First-principles data

compound, space group, case, theory, remark, result, experiment
HfMoSi₂C₄, #156, -, r²SCAN+SOC, -, calculated band gap 0.00 eV, -
SrCu₃SO₃, #6, -, DFT (r2SCAN), doubtful: the cell and its end members may not have kept one structure, SrCu₃O₄–SrCu₃S₄ mixing energy (Cmmm endmembers as reference) 124.5 meV per atom, -
Ba₂ZnIn₃, #8, lattice parameters set to Ba₂MgIn₃ values, HISS+SOC, -, electronic DOS in a window of about ±0.2 eV centered on the Fermi energy 0.383 states/eV per atom, -
MoO3, Pbcm, -, DFT (PBEsol), doubtful: two programs disagree under PBEsol, ΔE_f -1.98 eV atom⁻¹, MoO3 (Pnma): formation enthalpy -180 kcal/mol
MoGeO2, R-3m, -3% uniaxial strain along [11-20], hybrid DFT (HSE06), doubtful, strain energy 8.302 meV per atom, -
ZrSiC₂, #31, -, PET-OMAD-S (machine-learned potential), -, "isotropic shear modulus μ (Hill approximation) 136.8 GPa; VRH Young's modulus 334.3 GPa; Poisson's ratio from the Hill-averaged bulk and shear moduli 0.222; speed of sound (longitudinal, polycrystalline) 8.613 km s⁻¹; transverse wave speed c_T in a polycrystalline solid 5.147 km s⁻¹; elastic-constant Debye temperature T_D 750.8 K", -
Zr₂AlN, #160, -, vdW-DF2, -, electronic DOS in a window of about ±0.2 eV centered on the Fermi energy 0.461 states/eV per atom; average band velocity magnitude at E_F 3.955 10⁵ m/s, -
WGe5C6, C222, -, DFT (PBEsol), -, elastic-constant Debye temperature T_D 558.4 K, -
La₂O, #123, -, DFT-LDA, -, ΔE_f -2.04 eV atom⁻¹, -
ScGaF₆, #225, -, SOGGA11, doubtful, harmonic mean of the directional hole effective masses 4.129 m_0, -
Mg₄Pt₂GaGe, #187, -, r²SCAN+SOC, -, ΔE_f -0.66 eV atom⁻¹, -
VNi₅, #12, uniaxial strain ε = +0.5% along [001], MEAM (force field), without LO-TO splitting, highest phonon wavenumber at q = 0 (without LO–TO splitting) 441 1/cm, -
MgZnGa, #194, -, PET-OMat-S (machine-learned potential), -, frequency of the lowest Γ-point optical mode (negative values denote imaginary frequencies) -45.73 1/cm, -
Na₂Pd₃O₄, #71, "+2% [001] uniaxial strain, lateral dimensions fixed", DD-RSH-CAM, -, calculated min. direct gap 2.876 eV, -
ordered Mg₀.₁₂₅Cd₀.₂₅Zn₀.₆₂₅S, #156, lattice parameters set to MgCd₂Zn₅Se₈ values, hybrid DFT (HSE06), -, calculated band gap 2.34 eV, -
BaLa₂O₂, #139, -, DFT (PBEsol), -, bulk modulus B 24 GPa, -
SrGe₂Br₆, #12, -, DD-r²SCANH, -, calculated band gap 4.03 eV, -
AsPTe₃, #8, -, HSE06+D3(BJ), -, calculated min. direct gap 0.638 eV, -
HfIr₂Ga, #139, -, DFT (r2SCAN), -, a-axis lattice constant 4.188 Å; cell length c 7.104 Å; density ρ 16.86 g/cm3; average nearest-neighbour interatomic distance 2.746 Å; minimum first-shell coordination distance d_min of Hf 2.746 Å; maximum first-shell bond length around hafnium 2.962 Å, -
MgLaNi₂P₂, #164, under biaxial strain of -1% in the (112̄0) plane, DFT (r2SCAN), -, calculated band gap 0.00 eV, -
HfNbN₂, #25, -, TM, -, ΔE_f -1.37 eV atom⁻¹, -
In₃Ga₂Al₂Sb₇, #160, -, PET-OMat-S+D3(BJ) (machine-learned potential), -, frequency of the lowest Γ-point optical mode (negative values denote imaginary frequencies) 20.04 1/cm; directionally averaged lattice thermal conductivity κ_L at 300 K 6.931 W/(m·K); κ_ph(300 K) perpendicular to the c axis 7.530 W/(m·K); κ_ph ∥ c at 300 K 5.732 W/(m·K); orientation-averaged phonon thermal conductivity at 300 K for isotopically pure material 6.978 W/(m·K), -
Ti₃RuCu₄, #123, -, LDA (VWN), -, total magnetic moment per atom 0.00 Bohr magnetons per atom, -
Ba₂NiPdO₆, #164, -, hybrid DFT (HSE06), doubtful: it includes the strain energy of another functional's geometry, BaNiO₃–BaPdO₃ mixing energy (P63/mmc endmembers as reference) 1.218 meV per atom, -
Cu5S2SeTe2, R3m, -, PET-OMat-S (machine-learned potential), -, isotropic shear modulus μ (Hill approximation) 10.74 GPa; VRH Young's modulus 30.61 GPa; second-order elastic constant C11 76.88 GPa; second-order elastic constant C12 62.48 GPa; second-order elastic constant C13 57.69 GPa; second-order elastic constant C33 109.8 GPa, -
ordered CuS₀.₂₅Se₀.₂₅Te₀.₅, #156, under biaxial strain of +2% in the (101̄0) plane, DFT (r2SCAN), -, frequency of the lowest Γ-point optical mode (negative values denote imaginary frequencies) 36.48 1/cm, -
Zr2TaSe4Te2, C2/m, -, HISS, -, calculated band gap 0.00 eV, -
ZrTa₂MoB₄, #25, -, rev-vdW-DF2, doubtful: it includes the strain energy of another functional's geometry, ΔE_f -0.75 eV atom⁻¹, -
Au₂ZnGe, #225, -, DFT (r2SCAN), -, density ρ 12.91 g/cm3; average nearest-neighbour interatomic distance 2.811 Å; a-axis lattice constant 6.493 Å; average of the 8 shortest interatomic distances from the Au site 2.811 Å, -
Sn₄S₇O, #1, -, MACE-MPA-0 (machine-learned potential), -, bulk modulus B 12 GPa, -
LuCuO₂, #166, under biaxial strain of +2% in the (101̄0) plane, BLYP, -, cell volume per atom 15.9 A^3/atom, -
TiFeCoGa, #216, -, AM05, -, frequency of the lowest Γ-point optical mode (negative values denote imaginary frequencies) 248.7 1/cm, -